First-principles data

According to RPBE//rev-vdW-DF2, the reaction CH3NC(CH3)NCH2* → CH3NC(CH3)NCH* + H* on Co(0001) (remark: not checked against measurements) has a ΔE_rxn (species adsorbed separately) of -0.13 eV.
At the PBEsol on HSE06 geometries level, a C interstitial defect (C_i) in monoclinic HfO2 (+1 charge state, S = 1/2, symmetry close to C1) shows a N↑ − N↓ summed over all C atoms of 0.54 electrons, a N↑ − N↓ summed over all Hf atoms of 0.14 electrons and a N↑ − N↓ summed over all O atoms of 0.32 electrons.
At the r2SCAN+rVV10 level, wurtzite-type AlN with indium substituted on 16.7% of the cation sites ((0001) film, +1% epitaxial strain, one Al40In8N48 SQS supercell, single-domain state) (remark: this method missed its lab check) shows an out-of-plane d33,f of a substrate-clamped film of 4.61 pm/V.
At the ωB97M(2) with measured sublimation enthalpies level, deposition of solid Mo from gaseous Mo(CO)6 and H2O2 by Mo(CO)6 + 3 H2O2 → Mo + 3 CO2 + 3 CO + 3 H2O, with all other species gaseous (remark: the same calculation in ωB97M-V missed its lab check) shows a heat of reaction at 298 K (ΔH) of -9.11 eV.
At the rev-vdW-DF2//r2SCAN+rVV10 level, the reaction SiH4 → SiH3* + H* on bare Si0.5Ge0.5(100) in the p(2×2) buckled-dimer reconstruction (surface cell area 1.22 nm²) (remark: r2SCAN+rVV10 missed its lab check on barriers; a lower path may exist; one random arrangement of the alloy) shows an activation energy from the adsorbed state of 0.46 eV and an E_TS − E(separated reactants) of 0.13 eV.
At the transition-state theory on optB88-vdW//r2SCAN+rVV10 level, phenylphosphonic acid adsorbed on methylated a-SiO2 representing SiOCH, with surface densities of 2.8 nm⁻² for Si-CH3 and 1.4 nm⁻² for OH (1.45 nm² surface unit cell, gas-phase pressure of 10 Pa) (remark: not checked against measurements; one patch of a glass that a learned potential made; the slab may have a lower form) shows a log10 of the equilibrium fractional coverage by the intact molecule at 250 °C, ignoring reactions of -0.4.
At the HSE06 on r2SCAN geometries level, an O atom (bonded to 2 In and 1 Ga; 1.78 Å from the defect) at interstitial H (charge +1; as a hydroxyl; nearest metals In at 2.4 Å, In at 2.5 Å, Ga at 2.6 Å, In at 2.8 Å and In at 3.0 Å) in amorphous In-Ga-Zn-O (In:Ga:Zn = 2:1:1) (remark: such values missed their lab check; a learned potential made the glass; the sign means little, as η is near 1) shows a nuclear quadrupole coupling constant C_Q of ¹⁷O of 3.64 MHz.
According to HSE06 on r2SCAN geometries, an O atom (bonded to 1 In and 2 Zn; 1.83 Å from the defect) at an O vacancy (charge +2; the missing O was bonded to 2 In, 1 Ga and 1 Zn; nearest metals In at 2.4 Å, In at 2.5 Å, Zn at 2.5 Å, Ga at 2.9 Å and Ga at 3.4 Å) in a-InGaZnO4 model prepared by cooling at 3 K/ps (remark: such values missed their lab check; a learned potential made the glass) has a nuclear quadrupole coupling constant C_Q of ¹⁷O of 5.83 MHz.
According to rev-vdW-DF2, subsurface interstitial P under the Ru(0001) surface (1.7 P atoms/nm², most stable site 2.15 to 4.3 Å deep) (remark: this method missed its lab check on pure metals) has an energy of absorption per P atom from PH3 gas with release of 3/2 H2 gas (negative if exothermic) of 3.45 eV and an energy relative to the adsorbed state P* of 5.70 eV.
According to r²SCAN, heavily Ge-doped ZnO (P6₃mc) at a doping level of 5.9×10²⁰ cm⁻³ (1.39% of Zn replaced) (neutral dopants arranged periodically, fixed undoped r2SCAN cell, without spin-orbit interaction) (remark: the same calculation in HSE06 missed its lab check) has a theoretical ΔE_g (undoped host, same electron density, jellium background) of -0.025 eV, an upward shift of the absorption onset energy (pristine host, same electron density, uniform neutralising background) of 1.335 eV, an optical mass m_opt with the donors replaced by host atoms and jellium at the same free-electron count of 0.469 m0 and an unscreened Drude plasma energy with the dopants replaced by jellium at the same free-electron density of 1.86 eV.
According to LDA, cerium-doped Hf0.5Zr0.5O2 in the polar Pca2_1 phase, Ce on 6.25% of cation sites ((111) thin film, in-plane biaxial strain -3%, one Hf15Zr15Ce2O64 quasirandom supercell, homogeneous ferroelectric switching along the Pbcm path in which O²⁻ penetrates the cation planes) (remark: not checked against measurements) has a polarisation switching barrier of 113.8 meV per formula unit, an energy offset of the reversed-polarization state from the starting state, without dopant migration of 9.5 meV per formula unit and a half of the polarisation reversal 2P_s along the c-axis of 66.3 μC cm⁻².
At the RPBE//r2SCAN+rVV10 level, the reaction SiH2* → Si* + H2(g) (elimination from an adsorbed fragment; the group's H leaves with one of its own H atoms) bridging the two atoms of one dimer (Ge and Ge) on otherwise uncovered germanium (001) surface with 2×1 periodicity (2.56 nm² supercell) (remark: not checked against measurements; a higher saddle may lie on the way; the saddle covers only part of the step) shows an activation energy of 1.61 eV and a reverse activation energy from the adsorbed products of 0.62 eV.
At the r2SCAN+rVV10 level, h-BN-like GaN with 33.3% Sc substitution on the cation sublattice, layers constrained to be planar (lattice-matched in plane to wurtzite (0001), biaxially strained by +1%, one SQS supercell (Ga32Sc16N48)) shows a CN_eff(Ga) of 3.3, a mean Ga bond length of 1.896 Å, a CN_eff(Sc) of 4.2, a mean Sc bond length of 2.067 Å, a CN_eff(N) of 3.4 and a mean N bond length of 1.942 Å.
According to LDA, perovskite SrTiO3 with 4 Ca for Sr in 8 formula units (one quasi-random cell, (001) film at +2% biaxial strain, space group Pm, pseudocubic axes a ≤ b, single domain at 0 K and fixed strain) (remark: the same calculation in r2SCAN+rVV10 missed its lab check; the perovskite cell's tilts and polarity may come from its cation order; for one orientation of the dopants; the cell is polar, so this may be a frozen ferroelectric's response; omits the quantum motion that keeps real SrTiO3 non-polar) has a min. principal dielectric constant (static) of 31.1, an intermediate principal value of the static permittivity tensor of 60.7 and a static dielectric constant ε_s (largest principal component) of 98.2.
According to r²SCAN, BaZnGe [P6_3/mmc, no. 194] (r2SCAN-relaxed structure) has a ⟨v_F⟩ of 4.98 ×10⁵ m/s.
At the PBEsol + Boltzmann transport with a constant mean free path level, La2Ir7 [R-3m, no. 166] (r2SCAN-relaxed structure) (remark: the same calculation in r2SCAN missed its lab check) shows a weak-field ordinary Hall coefficient at 295 K with the magnetic field along the a axis of 1.75 ×10⁻¹⁰ m³/C, a low-field ordinary Hall coefficient R_H at 295 K for B ∥ c of 2.40 ×10⁻¹⁰ m³/C and a directional mean of the ordinary Hall coefficient for ω_cτ ≪ 1 at 295 K (R_H < 0 for electrons) of 1.97 ×10⁻¹⁰ m³/C.